{"formula": "monoclinic Y4N2STe2", "sg": "C2/m", "case": "(010) face, film thickness 7.9 Å", "xc": "HSEsol+SOC", "calculated smallest direct gap [eV]": 2.168}
{"formula": "monoclinic AuSc4Se3", "sg": "P2/c", "case": "(010) face, film thickness 7.7 Å", "xc": "HSE06 hybrid DFT", "work function [eV]": 3.44}
{"formula": "rhombohedral Sc2Se3", "sg": "R-3m", "case": "freestanding sheet, 2L", "xc": "rVV10", "electron affinity [eV]": 5.01}
{"formula": "orthorhombic AuHS", "sg": "Aem2", "case": "freestanding sheet, 2L", "xc": "optB88-vdW", "ionization energy [eV]": 4.94}
{"formula": "triclinic Sn3ZrSSe7", "sg": "P1", "case": "Se_Sn[0] center (site 1 of 3), 24-atom supercell, referenced to the pure elements", "xc": "DFT-LDA", "remark": "doubtful: it includes the strain energy of another functional's geometry", "formation energy [eV]": 1.55}
{"formula": "monoclinic Ni2Pt2TiHf2As4", "sg": "Pm", "case": "Cu_Ni center (9-fold site), sublattice concentration 1/6", "xc": "DFT (PBEsol)", "density of states within about 0.4 eV of the Fermi level [states/eV per atom]": 0.381}
{"formula": "rhombohedral Sc8P3Te3S", "sg": "R-3m", "case": "P_i[0] center, 30-atom supercell, referenced to the pure elements", "xc": "HSE06 hybrid DFT", "remark": "doubtful: it includes the strain energy of another functional's geometry", "formation energy [eV]": -3.79}
{"formula": "trigonal Ga2NiRh3", "sg": "P-3m1", "case": "(11-20) face, film thickness 6.3 Å", "xc": "MACE-MPA-0 (machine-learned potential)", "surface energy [J/m2]": 1.64}
{"formula": "cubic Y4AsSe3", "sg": "Pm-3m", "xc": "r2SCAN meta-GGA", "lattice constant a [Å]": 5.773}
{"formula": "cubic MnUBa2O6", "sg": "Fm-3m", "case": "W_U center, sublattice concentration 1/4", "xc": "HSE06 hybrid DFT", "remark": "doubtful", "calculated widest gap near the Fermi level [eV]": 1.440}
{"formula": "tetragonal Mg2Sr2SiGe", "sg": "P4mm", "case": "N_i[0] center, periodic cell with 24 atoms", "xc": "vdW-DF3-opt1", "density of states within about 0.4 eV of the Fermi level [states/eV per atom]": 0.265}
{"formula": "hexagonal Al3CuNiPdZr3", "sg": "P-6", "case": "Zr_i[0] center, 27-atom supercell, referenced to the pure elements", "xc": "r2SCAN meta-GGA", "formation energy [eV]": 5.04}
{"formula": "monoclinic AlSc2Y3N6", "sg": "Cm", "xc": "SevenNet-0 (machine-learned potential)", "shear modulus (Hill average) [GPa]": 87.33, "Young's modulus (Hill average) [GPa]": 221.9, "Poisson's ratio (Hill average)": 0.271}
{"formula": "tetragonal CoIrGe2", "sg": "P4/mmm", "xc": "PET-OMat-S (machine-learned potential)", "elastic constant C44 [GPa]": 16.81, "Poisson's ratio (Hill average)": 0.411, "longitudinal speed of sound in a polycrystal [km/s]": 4.050, "transverse speed of sound in a polycrystal [km/s]": 1.571, "elastic Debye temperature [K]": 221.3}
{"formula": "trigonal Sn2Hf2S3Se5", "sg": "P3m1", "case": "Br_Se center (site 3 of 5), sublattice concentration 1/15", "xc": "MACE-MPA-0+D3(BJ) (machine-learned potential)", "substitution energy [eV]": -0.51}
{"formula": "yavapaiite-type ZrBaP2O8", "case": "Cl_O center (site 2 of 3), sublattice concentration 1/32", "xc": "SevenNet-l3i5+D3(BJ) (machine-learned potential)", "substitution energy [eV]": 2.52}
{"formula": "tetragonal ZrHfGe2As2", "sg": "P4mm", "case": "Zr_Hf[0] center, 24-atom supercell, referenced to the pure elements", "xc": "HSE06 hybrid DFT", "remark": "doubtful: it includes the strain energy of another functional's geometry", "formation energy [eV]": -0.33}
{"formula": "AlHf2N MAX phase", "sg": "P63/mmc", "case": "N_Al[0] center, 32-atom supercell, referenced to the pure elements", "xc": "DFT (PBEsol)", "formation energy [eV]": 1.31}
{"formula": "As8Se3", "sg": "R-3m", "case": "P substituting for Se (6-fold site), 1 in 12", "xc": "r2SCAN meta-GGA", "remark": "doubtful: it includes the strain energy of another functional's geometry", "substitution energy [eV]": 0.35}
{"formula": "orthorhombic AuFrSe", "sg": "Cmcm", "case": "V_Au[0] center, periodic cell with 24 atoms", "xc": "revPBE0", "remark": "doubtful", "net spin moment of the cell [μB]": 0.250, "largest spin moment on one atom [μB]": 0.039}
{"formula": "triclinic Zn4Cd2SeTe5", "sg": "P1", "case": "Sb_Zn center (site 1 of 4), sublattice concentration 1/8", "xc": "DFT (PBEsol)", "substitution energy [eV]": 2.10}
{"formula": "LuPdSn", "sg": "P31m", "case": "Hf substituting for Lu, 1 in 9", "xc": "r2SCAN meta-GGA", "substitution energy [eV]": 0.97}
{"formula": "tetragonal BiYO2I2", "sg": "P4mm", "case": "I_Bi[0] center, 24-atom supercell, referenced to the pure elements", "xc": "DFT-LDA", "formation energy [eV]": 3.91}
{"formula": "monoclinic ZnBaP", "sg": "C2/m", "case": "(010) face, film thickness 12.5 Å", "xc": "BEEF-vdW", "remark": "doubtful: it includes the strain energy of another functional's geometry", "surface energy [J/m2]": 0.65}